crystal & case & method & ¹⁴N Fermi contact hyperfine constant [MHz] & ¹⁴N dipolar HFCC A_dip (A∥ = A_iso + 2A_dip) [MHz] & quadrupolar coupling constant C_Q for nitrogen-14 [MHz] & ∫(ρ↑ − ρ↓) dV over the atom's Voronoi cell [electrons] \\
\hline
beta-silicon nitride & C interstitial defect (Cᵢ), charge +1, spin 1/2, about C1 symmetry, nucleus: N with 3 Si at 1.71 to 1.73 Å, 2.77 Å from the atom with the most spin & DD-PBE0 on HSE06 geometries & 6.15 & 1.24 & -2.10 & 0.022 \\